HSE06@PBE run on H4SnN2F2 (C2/m, No. 12), 2D sheet, 1-layer slab finished: ionization energy = 6.87 eV
DFT (LDA) run on CsAlBr4 (Pnma), (001) surface, 10.3 Å film finished: ionization energy = 7.15 eV
DFT-PBE run on (11-20) NaYS2 surface (R-3m, No. 166), thickness t = 6.0 Å finished: ionization energy = 4.55 eV
DFT (LDA) run on HfSSe (P3m1), sheet, 2 layers (remark: doubtful) finished: ionization energy = 5.73 eV